First-principles data

lithium tellurate (space group C2/c) | r2SCAN+rVV10 | splitting between the lowest and next conduction bands at the conduction band minimum 1.79 eV | minimum splitting between the top two valence bands near the VBM 0.00 eV | minimum eigenvalue of the hole effective-mass tensor 1.33 m0 | m$_h$* along the heaviest direction 14.58 m0 | depth of the highest opposite-spin valence state below the valence band maximum 0.00 eV | energy separation to the next band at the valence band maximum 0.29 eV
InTl$_3$O$_6$ (space group Ia$\bar{3}$) | r2SCAN meta-GGA | formation enthalpy -1.05 eV per atom
ZnSr$_2$O$_3$ (space group Immm) | r2SCAN, harmonic | lowest Γ-point optical phonon frequency (r2SCAN, negative if imaginary) -69 cm-1 | r2SCAN wavenumber of the highest optical mode at Γ excluding the non-analytical term 532 cm-1 | lowest cell-doubling phonon frequency (r2SCAN, negative if imaginary) 14 cm-1 | largest-magnitude imaginary frequency in the r2SCAN phonon spectrum (shown as negative, 0 if none) -69 cm-1 | max. phonon freq. (r2SCAN) 603 cm-1
Hf$_4$Y$_4$N$_7$ (space group P$\bar{3}$m1) | r2SCAN meta-GGA | average volume per atom 13.8 A^3/atom